Computed values

## low-density amorphous InGaZnO4 (5.53 g/cm³), O atom (bonded to 1 In and 2 Ga; 3.79 Å from the defect) at interstitial H (charge +1; as a hydroxyl; nearest metals Ga at 2.4 Å, Ga at 2.6 Å, Zn at 2.6 Å, Zn at 2.9 Å and Ga at 3.0 Å)
HSE06 on r2SCAN geometries results
remark: such values missed their lab check; a learned potential made the glass
¹⁷O quadrupolar coupling constant C_Q: 5.39 MHz

## gaseous AlH(nBu)⁺, singlet, cation of: butylhydridoaluminium
ωB97X-D3(BJ) results
energy of zero-point vibrations: 3.535 eV

## reaction Si(SiH3)2(OH)-SiH3 + HF (Si-Si cleavage, aqueous, Si cluster model), no further explicit waters, etchant at 1 mol/L, direct path with no adduct
r2SCAN-D4/SMD//B3LYP-D4 results
remark: this method missed its lab check
overall free-energy barrier ΔG‡ (25 °C, largest climb from the reactants or any earlier minimum): 146.3 kJ/mol
lg(k/s⁻¹) per bond from Eyring theory at 25 °C and c(etchant) = 1 mol/L: -12.8

## isolated system of one neutral copper atom and one neutral germanium atom, lowest electronic state found, relative to the separate atoms
scalar-relativistic LDA results
remark: not checked against measurements
pair potential V(r) at r = 0.6 Å: 800.2 eV
pair potential V(r) at r = 0.7 Å: 462.5 eV
pair potential V(r) at r = 0.8 Å: 274.8 eV
pair potential V(r) at r = 0.9 Å: 163.5 eV
pair potential V(r) at r = 1 Å: 95.38 eV
pair potential V(r) at r = 1.1 Å: 56.32 eV

## bond scission in a free Ga(OAc)2 molecule to form Ga(OAc) and OAc
PBE0-D3(BJ)//ωB97X-D3(BJ) results
remark: not checked against measurements
bond dissociation energy at 0 K: 2.21 eV

## 3C-SiC [F-43m], Y on C's site
hybrid DFT (HSE06) results
remark: not checked against measurements
q_min (lowest stable charge state): 0.00 e

## polar orthorhombic (Pca21) Hf0.5Zr0.5O2 with La on 12.5% of the cation sites and F on 6.25% of the anion sites, stress-free, one quasi-random Hf14Zr14La4O60F4 cell, uniform polarization reversal through the tetragonal structure
HSE06 on r2SCAN+rVV10 geometries results
remark: not checked against measurements; the tetragonal structure is distorted
ΔEsw (switching barrier): 44.3 meV per formula unit

## Cu_3 on clean InP(110), unreacted with the surface
DFT (PBEsol) results
remark: the same calculation in r2SCAN+rVV10 missed its lab check; may include a change of the surface itself; an atom lies within the surface; rests on an intact structure that is metastable against reacting with the surface; the flat form isn't level
energy of the heaped or upright form less the flat-lying form: 0.21 eV

## a regular O atom near the interface of amorphous SiO2 on amorphous InGaZnO4 (model 2), 3.4 Å into the amorphous InGaZnO4 from interface 2, total charge +1, reaction: O-H → H on another O, sought towards the channel's middle
DFT (r2SCAN) results
remark: one path at one site in one model; the products have a lower arrangement; not checked against measurements
back-reaction barrier, Eb,rev: 1.05 eV
energy difference between final and initial states, E_f − Ei: -0.41 eV

## freestanding (010)-oriented monoclinic HfO2 (P21/c) thin film with a thickness of 6 cation layers, with 2 HCl taken up on each face per 26 Å² cell
r2SCAN on r2SCAN+rVV10 geometries results
remark: not checked against measurements; sensitive to the arrangement of H
absolute electrostatic potential energy difference between the vacuum regions on either side of the slab: 0.00 eV

## aqueous cleavage of the Si-As bond of SiH2(OH)-AsH2 (a cluster model of arsenic-doped silicon) by water, 3 further explicit waters, in pure water, direct path with no adduct
ωB97M-V/C-PCM//B3LYP-D4 results
remark: this method missed its lab check; the change with temperature is unreliable
log10 of the reaction rate per bond in 1/s from the Eyring equation for pure water at 80 °C: 0.4
log10 of the reaction rate per bond in 1/s from the Eyring equation for pure water at 160 °C: 1.4

## wurtzite AlN [P63mc], Cl on N's site, charge +1, spin 1/2, about Cs symmetry, nucleus: N with 4 Al at 1.85 to 1.93 Å, 1.85 Å from the atom with the most spin, mean of 2 alike
r2SCAN on HSE06 geometries results
remark: in a test radical the isotropic part was over 25% off the all-electron value
¹⁴N isotropic hyperfine coupling constant: 34.7 MHz
¹⁴N anisotropic hyperfine constant b (A∥ = a + 2b): 2.37 MHz

## one Ga atom on free-standing monolayer 1H-MoS2 with two S vacancies, one in each face and as close as they can be, where it lands
r2SCAN+rVV10 results
Bader charge on the Ga atom: 0.44 e
Hirshfeld atomic spin moment, Ga: 0.02 Bohr magnetons
spin moment of the whole cell (N↑ − N↓): 1 Bohr magnetons
shortest Ga-Mo distance: 3.16 Å

## polar orthorhombic zirconia, Au on the Zr site (Au_Zr)
DD-RSH-CAM results
minimum Au–O interatomic distance in charge state -2: 2.08 Å
gold displacement from the lattice site in the -2 charge state: 0.25 Å
minimum Au–O interatomic distance in charge state -3: 2.07 Å
gold displacement from the lattice site in the -3 charge state: 1.00 Å

## Pt [Fm-3m], O trapped at a vacancy, O next to 3 Pt
PBEsol on rescaled r2SCAN geometries results
remark: not checked against measurements; run without spin, though r2SCAN would give the crystal moments
interstitial O–vacancy binding energy without zero-point correction (positive = attractive): 1.17 eV
O–vacancy binding energy (relative to interstitial O, positive for attraction, with r2SCAN ZPE correction): 1.18 eV

## Ga-P hydrolysis step in acidic wet etching of GaP (modeled by the Ga(OH)2(H2O)-PH2 cluster) with aqueous H3O⁺, 4 further explicit waters, etchant at 1 mol/L, hydrolysis
LC-ωPBE-D3(BJ)/SMD//B3LYP-D4 results
remark: this method missed its lab check; in ωB97M-V/SMD it lies below a neighboring minimum, so is no barrier from that side; includes the metal's uptake of water; the metal may hold too few waters
ΔG of TS2 vs. separated reactants (Ga–P cleavage, 25 °C): -8.4 kJ/mol